With LAK on r²SCAN geometries, we obtain for an O atom (neighbours Zn at 1.87 Å (which has 3 O), Zn at 1.98 Å (4 O), Zn at 2.08 Å (4 O), In at 2.20 Å (3 O); 2.55 Å from the defect) at an O vacancy (charge 0; the missing O was bonded to 3 In and 1 Zn; nearest metals In at 1.5 Å, In at 2.0 Å, Zn at 2.8 Å, In at 2.8 Å and In at 3.3 Å) in InGaZnO$_{4}$ (amorphous, low density, 5.24 g/cm³) (remark: such values missed their lab check; a learned potential made the glass) a ¹⁷O quadrupolar coupling constant C_Q of -2.13 MHz and an EFG asymmetry parameter η of 0.78.